Calculated properties

With PW91, we obtain for the (10-10) face of ZrTi2N3 in P-3m1 (film 10.6 angstroms in thickness) an electron work function of 3.51 eV. With LDA, we obtain for a neutral Cd-site vacancy (site 2 of 2) in a sheet of Cd2AsPSe6 (30-atom simulation cell) (remark: doubtful) an electron work function of 6.00 eV.